{"compound": "Ir", "space_group": "Fm-3m", "system": "Sn impurity on the (111) surface, unreconstructed stepped (332) surface, 12.5 Å wide terraces, close-packed B steps with triangular microfacets, one first-layer Ir at the terrace center replaced by Sn every 8.1 Å parallel to the step", "method": "DFT (PBEsol)", "perpendicular distance d⊥ above the bulk-terminated terrace [Å]": 0.44, "nearest Sn–Ir separation [Å]": 2.80}